First-principles data

Task: estimate the r2SCAN ΔSCF result for an In atom (with a share of the trapped electrons; neighbours O at 2.05, 2.16 and 2.30 Å; nearest metal In at 2.76 Å; 2.13 Å from the defect) at an O vacancy (charge 0; the missing O was bonded to 2 In and 2 Zn; nearest metals In at 2.1 Å, In at 2.1 Å, Zn at 2.5 Å, Zn at 2.6 Å and Ga at 3.7 Å) in low-density non-crystalline InGaZnO4 (mass density 5.24 g/cm³) (remark: not checked against measurements; a learned potential made the glass; includes a lasting rearrangement of the glass).
Answer: In 3d core-level shift (CLS) from the mean In binding energy in the pristine film 0.43 eV